- 12.5 cat.% La-doped tetragonal (P42/nmc) HfO2 with charge-compensating vacancies on 3.12% of the oxygen sites and the dopants filling consecutive cation planes perpendicular to the c axis of the polar phase, unstrained Hf28La4O62 supercell: r2SCAN (remark: not checked against measurements; the tetragonal cell is distorted, and is tetragonal only on average) pseudocubic lattice parameter, shortest axis 5.133 Å, pseudocubic lattice parameter bpc, with apc ≤ bpc ≤ cpc 5.182 Å, length of the longest pseudocubic cell edge 5.205 Å
- tetragonal strontium titanium trioxide, Os-on-Ti substitution, charge 0, spin 1, about C1 symmetry, nucleus: O with 1 Ti at 1.93 Å, 1 Os at 2.00 Å and 4 Sr at 2.72 to 2.81 Å, 2.0 Å from the atom with the most spin: HSE06 (remark: some of the distortion may be the host's own) principal component of A(¹⁷O) with the smallest absolute value 2.24 MHz, oxygen-17 hyperfine interaction tensor eigenvalue with the middle absolute value 4.07 MHz, oxygen-17 hyperfine interaction tensor eigenvalue farthest from zero -6.84 MHz, core correction A1c to the ¹⁷O Fermi-contact hyperfine coupling 2.38 MHz